Calculated properties

Crystal  Space group  System  Method  Remark  Result
rhombohedral LaAlO3  -  interstitial H (H_i)  r2SCAN with HSE06 band edges  r2SCAN misplaces the host's 4f levels; a lower state may be missing; a charge may not be stable; the host's gap may be too narrow  transition level (-1/+1) above Ev 4.21 eV; transition level (-1/+1) below Ec 1.11 eV
α-quartz SiO2  P3221  Zn on Si's site, net spin 1 μB at charge +1 and 0 μB at charge 0, in a metastable form at charge +1  HISS  it has rearranged away from the named sites; the same atoms are lower as another defect; this method missed its lab check  donor level (0/+1) above Ev 1.43 eV; donor level (0/+1) below Ec 7.55 eV
tausonite (SrTiO3)  -  Hf-for-Sr substitution (Hf_Sr)  HSE06 + a hydrogenic model with r2SCAN's band mass  spin-orbit coupling matters here, and is left out; less sure for a partly filled d or f shell; the host's gap is unsure  double donor level (+1/+2) above Ev 3.33 eV; double donor level (+1/+2) below Ec 0.00 eV; donor level (0/+1) above Ev 3.33 eV; donor level (0/+1) below Ec 0.00 eV
ordered Hf0.5Zr0.5O2  P2_1  C-for-Zr substitution (C_Zr), ordered alloy  r2SCAN with HSE06 band edges  the host's gap may be too narrow; the carriers probably lie mostly on the host's atoms  transition level (-2/0) above Ev 4.02 eV; transition level (-2/0) below Ec 1.69 eV
InGaZnO4  P2/m  Pt-for-Ga substitution (Pt_Ga), no cation disorder, net spin moment per supercell 1 μB in charge state 0 and 0 μB in charge state -1  HSE06  -  acceptor level (-1/0) above Ev 2.43 eV; acceptor level (-1/0) below Ec 0.59 eV
bixbyite In2O3  Ia-3  Re-for-In substitution (Re_In), 24d site, 6-fold O coordination, mean distance 2.19 Å  r2SCAN with HSE06 band edges  a lower state may be missing; spin-orbit coupling matters here, and is left out; less sure for a partly filled d or f shell; the host's gap may be too narrow  triple donor level (+2/+3) above Ev 1.51 eV; triple donor level (+2/+3) below Ec 1.09 eV
alpha-SnO  P4/nmm  interstitial As (As_i)  r2SCAN+rVV10 with HSE06 band edges  an unsure finite-size correction; a lower state may be missing; this method missed its lab check  acceptor level (-1/0) above Ev 0.15 eV; acceptor level (-1/0) below Ec 0.13 eV
free-standing BiOCl monolayer with N at the O site  -  -  r2SCAN+rVV10  one charge is never the lowest in HSE06 (negative U); such values missed their lab check  acceptor level (-1/0) above Ev 0.44 eV; acceptor level (-1/0) below Ec 2.75 eV; (0/-1) charge transition level relative to the vacuum level -7.27 eV
wurtzite GaN  P6_3mc  interstitial C (C_i)  DD-RSH-CAM  a lower state may be missing; this method missed its lab check  transition level (+2/+4) above Ev 0.72 eV; transition level (+2/+4) below Ec 2.91 eV; double donor level (+1/+2) above Ev 2.01 eV; double donor level (+1/+2) below Ec 1.62 eV; donor level (0/+1) above Ev 2.78 eV; donor level (0/+1) below Ec 0.86 eV
diamond (C)  -  substitutional Nb atom (Nb_C), most stable geometry for each charge state  HSE06  -  acceptor level (-1/0) above Ev 3.69 eV; pressure coefficient of ε(0/-1) − EV 2 meV/GPa; pressure coefficient of EC − ε(0/-1) 3 meV/GPa
beta-Ga2O3  -  interstitial Cu (Cu_i)  DD-RSH-CAM + a hydrogenic model with r2SCAN's band mass  a lower state may be missing; less sure for a partly filled d or f shell; the host's gap may be too wide; this method missed its lab check  donor level (0/+1) above Ev 5.71 eV; donor level (0/+1) below Ec 0.03 eV
cubic AlSb  -  interstitial Na (Na_i)  DD-RSH-CAM + a hydrogenic model with r2SCAN's band mass  a lower state may be missing; spin-orbit coupling matters here, and is left out; this method missed its lab check  donor level (0/+1) above Ev 1.76 eV; donor level (0/+1) below Ec 0.03 eV
β-Si3N4  P63/m  Ge on Si's site, net spin 0 μB at charge 0 and 1 μB at charge -1  r2SCAN  one charge is never the lowest (negative U); this method missed its lab check  acceptor level (-1/0) above Ev 4.92 eV; acceptor level (-1/0) below Ec 0.06 eV
wurtzite ZnO  P63mc  interstitial Pd  DD-RSH-CAM  a lower state may be missing; less sure for a partly filled d or f shell; a charge may not be stable; the host's gap may be too wide; this method missed its lab check  transition level (+3/+4) above Ev 0.28 eV; transition level (+3/+4) below Ec 3.66 eV
Ta on W's site in free-standing monolayer 2H-WTe2  -  -  r2SCAN+rVV10 + SOC  a carrier spreads over the cell; such values missed their lab check  acceptor level (-1/0) above Ev 0.32 eV; acceptor level (-1/0) below Ec 0.54 eV; (0/-1) charge transition level relative to the vacuum level -4.27 eV
tetragonal BaTiO3  -  Cu-for-Ti substitution (Cu_Ti)  DD-RSH-CAM  the perfect host is probably unstable at 0 K; less sure for a partly filled d or f shell; this method missed its lab check  double acceptor level (-2/-1) above Ev 1.06 eV; double acceptor level (-2/-1) below Ec 3.29 eV